Calculated properties

macedonite (lead titanium oxide), N replacing O, 2c site, 2 Ti neighbors, mean distance 1.97 Å, chemical potentials giving the lowest formation energy: Δμ(N) = -1.03 eV, Δμ(O) = -2.69 eV (elemental references) | r²SCAN with HSE06 band edges (remark: not checked against measurements) | defect formation energy at the valence band maximum (q = +3): 1.55 eV | defect formation energy at the valence band maximum (q = +2): 1.87 eV | defect formation energy at the valence band maximum (q = +1): 3.07 eV | defect formation energy at the valence band maximum (q = 0): 3.32 eV | defect formation energy at the valence band maximum (q = -1): 3.97 eV | formation energy with the Fermi level at midgap: 2.44 eV
4H-silicon carbide, Br replacing C, Wyckoff 2b site with 4 Si neighbours, mean distance 1.88 Å, under the most favourable growth conditions, Δμ_Br = -1.15 eV and Δμ_C = -0.59 eV relative to the elemental phases | r²SCAN with HSE06 band edges (remark: not converged with the cell's size; an unsure finite-size correction; not checked against measurements) | defect formation energy at the valence band maximum (q = +3): 2.27 eV | formation energy with the Fermi level at midgap: 6.97 eV
monoclinic hafnium dioxide, La replacing Hf, under the most favourable growth conditions for the dopant, Δμ_La = -8.08 eV and Δμ_Hf = -9.21 eV relative to the elemental phases | r²SCAN with HSE06 band edges (remark: not checked against measurements) | defect formation energy at the valence band maximum (q = +1): 2.59 eV | defect formation energy at the valence band maximum (q = -1): 4.06 eV | formation energy with the Fermi level at midgap: 1.22 eV
ordered Sc0.125Al0.875N in #8, Zn at an interstitial site, ordered alloy, at the chemical-potential limit that minimizes the defect formation energy, μ_Zn = 0 eV referenced to the element | r²SCAN with HSE06 band edges (remark: a lower state may be missing; not checked against measurements) | defect formation energy at the valence band maximum (q = +2): -0.97 eV | defect formation energy at the valence band maximum (q = +1): 2.93 eV | defect formation energy at the valence band maximum (q = 0): 6.51 eV | defect formation energy at the valence band maximum (q = -3): 22.77 eV | formation energy with the Fermi level at midgap: 4.37 eV